Computed values

ordered LaMn₂Al₁.₅Ga₀.₅C (I4mm, No. 107) | r2SCAN meta-GGA | total magnetic moment per atom 0.9 μB per atom
ordered InP₀.₅Sb₀.₅ (R3m, No. 160) | WC | electronic DOS in a window of about ±0.2 eV centered on the Fermi energy 0.056 states/eV per atom